[r²SCAN] Ni2CaP2 [I4/mmm, #139], (103) face, top layer Ni, then P: average surface stress (f_xx + f_yy)/2 (positive in tension) = 0.8 N/m
[r²SCAN] Sn3Sc [Cmcm, #63], (001) face, top layer Sn3Sc, then Sn3Sc: average surface stress (f_xx + f_yy)/2 (positive in tension) = 1.2 N/m
[r²SCAN] TiGeSi [Fdd2], (010) surface, ending in TiGeSi over TiGeSi: average surface stress (f_xx + f_yy)/2 (positive in tension) = 2.6 N/m
[r²SCAN] Au2PdNiBa8 [P2/m, #10], (001) face, top layer half a layer of Au, then 2 Ba: average surface stress (f_xx + f_yy)/2 (positive in tension) = 0.0 N/m
[r²SCAN] RhZr [Cmcm, #63], (010) face, top layer Zr, then Rh: average surface stress (f_xx + f_yy)/2 (positive in tension) = 1.6 N/m
[r²SCAN+rVV10] Sn2Tl2S3 [C2/c, #15], (110) face, top layer Tl, then S: average surface stress (f_xx + f_yy)/2 (positive in tension) = 0.1 N/m
[r²SCAN] CrMnZnS4 [Imma, #74], (011) face, top layer half a layer of Cr, then Zn: average surface stress (f_xx + f_yy)/2 (positive in tension) = -0.3 N/m
[r²SCAN] Zn2Cu2Sr3As4 [P-3m1, #164], (10-11) face, top layer Sr (out of SrAs), then Cu, As (out of SrAs) and As: average surface stress (f_xx + f_yy)/2 (positive in tension) = -0.3 N/m
[r²SCAN] Sr2YbReO6 [Fm-3m], (110) surface, ending in 2 O over Sr2YbReO2: average surface stress (f_xx + f_yy)/2 (positive in tension) = 0.7 N/m
[r²SCAN+rVV10] In2BaAs2 [P2/m, #10], (210) face, top layer In, then 2 In: average surface stress (f_xx + f_yy)/2 (positive in tension) = 0.1 N/m
[r²SCAN+rVV10] Bi8Se3 [R-3m, #166], (10-11) face, top layer Bi, then Bi and Se: average surface stress (f_xx + f_yy)/2 (positive in tension) = 0.3 N/m
[r²SCAN] PtCaSi [P21/c, #14], (010) face, top layer Pt, then CaSi: average surface stress (f_xx + f_yy)/2 (positive in tension) = 0.9 N/m
[r²SCAN] Sn3Zr5P [P63/mcm, #193], (10-11) face, top layer half a layer of Zr2P, then ZrSn: average surface stress (f_xx + f_yy)/2 (positive in tension) = 1.3 N/m
[r²SCAN] IrBiO4 [P21/c, #14], (001) face, top layer O, then Bi: average surface stress (f_xx + f_yy)/2 (positive in tension) = 0.2 N/m
[r²SCAN] C15 Pd2Ca, (100) face, top layer half a layer of Ca, then 2 Pd: average surface stress (f_xx + f_yy)/2 (positive in tension) = 1.1 N/m
[r²SCAN] Ir2CeSi [I41/amd, #141], (001) face, top layer Ir, then Ce: average surface stress (f_xx + f_yy)/2 (positive in tension) = 1.9 N/m
[r²SCAN] TiCu2Te3 [C2/m, #12], (010) face, top layer TiCu2Te3, then TiCu2Te3: average surface stress (f_xx + f_yy)/2 (positive in tension) = 0.0 N/m
[r²SCAN+rVV10] Y4SnTe3 [I4/mmm], (101) surface, ending in half a plane of YTe over YTe and YSn: average surface stress (f_xx + f_yy)/2 (positive in tension) = 0.9 N/m
[r²SCAN] Rh2BaSi2 [P21/c, #14], (001) face, top layer Si, then Rh and Si: average surface stress (f_xx + f_yy)/2 (positive in tension) = 0.2 N/m
[r²SCAN] AgMg4Ca [Pmma, #51], (001) face, top layer Ca, then 2 Mg: average surface stress (f_xx + f_yy)/2 (positive in tension) = 0.3 N/m
[r²SCAN+U] V6Fe4Mn3O24 [P-1, #2], (010) face, top layer O (out of FeO3), then FeO2 (out of FeO3) and V: average surface stress (f_xx + f_yy)/2 (positive in tension) = 1.7 N/m
[r²SCAN] Co5B16 [Pmma, #51], (100) face, top layer half a layer of B, then B: average surface stress (f_xx + f_yy)/2 (positive in tension) = 1.3 N/m
[r²SCAN+rVV10] LaTe2 [P4/nmm, #129], (111) face, top layer La, then Te: average surface stress (f_xx + f_yy)/2 (positive in tension) = 1.1 N/m
[r²SCAN] Sc2Se3 [C2/c], (010) surface, ending in ScSe2 over Sc2Se2: average surface stress (f_xx + f_yy)/2 (positive in tension) = -0.4 N/m
[r²SCAN+rVV10] MnCaSb2 [P4/nmm, #129], (001) face, top layer half a layer of Sb, then Ca: average surface stress (f_xx + f_yy)/2 (positive in tension) = 0.9 N/m
[r²SCAN] stranskiite (CuZn2As2O8), (001) face, top layer O, then O and Zn: average surface stress (f_xx + f_yy)/2 (positive in tension) = 0.7 N/m
[r²SCAN] SnGa3Rh2Ca2 [Cm, #8], (010) face, top layer SnGa3Rh2Ca2, then SnGa3Rh2Ca2: average surface stress (f_xx + f_yy)/2 (positive in tension) = 1.3 N/m
[r²SCAN] Ho2Al [Pnma], (001) surface, ending in Ho over Al: average surface stress (f_xx + f_yy)/2 (positive in tension) = 1.1 N/m
[r²SCAN] NiPt5 [P4/mmm], (100) surface, ending in half a plane of NiPt2 over 3 Pt: average surface stress (f_xx + f_yy)/2 (positive in tension) = 3.5 N/m
[r²SCAN] Al2Gd [Fd-3m, #227], (100) face, top layer half a layer of Gd, then 2 Al: average surface stress (f_xx + f_yy)/2 (positive in tension) = 1.1 N/m
[r²SCAN] Sc4SbS3 [P63/mmc, #194], (10-12) face, top layer Sb, then half a layer of Sc, ScS, half a layer of Sc, Sc and S: average surface stress (f_xx + f_yy)/2 (positive in tension) = 0.7 N/m
[r²SCAN] Y3C4 [P4/mnc], (100) surface, ending in Y3C3 over 2 C, Y3C3, Y3C4, Y3C3, 2 C, Y3C3, Y3C3, 2 C, Y3C3, Y3C4, Y3C3, 2 C, Y3C3 and 2 Y: average surface stress (f_xx + f_yy)/2 (positive in tension) = 1.0 N/m